Computed values

[B3LYP-D4/C-PCM with 12 explicit outer waters] [TiOCl₃(OH)]²⁻ dissolved in water, square pyramidal, singlet: average bond distance r(Ti–Cl) = 2.477 Å, mean Ti=O distance = 1.647 Å, mean Ti–O(hydroxido) bond length = 1.873 Å, number of hydrogen bonds accepted from the solute by outer-shell water molecules = 1, number of hydrogen bonds accepted from outer-sphere water molecules = 9
[B3LYP-D4/C-PCM with 12 explicit outer waters] [TiOCl(H₂O)₄]⁺ cation in water, six-coordinate octahedral, total spin 0: average bond distance r(Ti–Cl) = 2.351 Å, mean Ti=O distance = 1.639 Å, mean Ti–O(H2O) bond length = 2.191 Å, number of hydrogen bonds accepted from the solute by outer-shell water molecules = 8, number of hydrogen bonds accepted from outer-sphere water molecules = 2